BaScBO3F2 (P-62c)
functional: r2SCAN
min. optical phonon freq. at Γ (imag. as negative): 77.60 cm⁻¹

cubic Rb2Te
functional: PBE
remark: without LO-TO splitting
ω_max(Γ): 78 cm⁻¹

ScYAl2N4 (P2/m), -1.5% biaxial strain in the (010) plane
functional: PBEsol
a-axis length: 5.241 angstrom
b: 3.146 angstrom
c-axis lattice parameter: 5.319 angstrom
density: 4.904 g/cm^3
average nearest-neighbour interatomic distance: 2.116 angstrom
shortest center-to-vertex distance in the N coordination polyhedron: 2.044 angstrom

monoclinic HfSn3O8 (P2/m, monoclinic)
functional: PBEsol
remark: doubtful: it includes the strain energy of another functional's geometry
formation enthalpy: -2.19 eV per atom